Simulation summary

1. β-MoO3 (P21/c): r2SCAN+U formation enthalpy -1.9 eV/atom; vs experimental value: MoO3 (Pnma): formation enthalpy -712 kJ/mol (298 K)
2. Pd4Sb (R-3m): DFT-r2SCAN formation enthalpy -0.3 eV/atom
3. ZnAl (P63/mmc): r2SCAN+rVV10 formation enthalpy 0.0 eV/atom
4. Cd31NbTe24Se8 (Cmm2): r2SCAN+rVV10 formation enthalpy -0.5 eV/atom
5. Ba8O(O2)7 (C2/m): DFT-r2SCAN formation enthalpy -2.1 eV/atom
6. Sr2Ca3Si2N6 (C2/m): DFT-r2SCAN formation enthalpy -1.3 eV/atom
7. Mn3FeAl2Ta2N8 (Pc): DFT-r2SCAN formation enthalpy -1.0 eV/atom
8. KNa(HNO3)4(NO3)2 (P1): r2SCAN+D3 formation enthalpy -0.7 eV/atom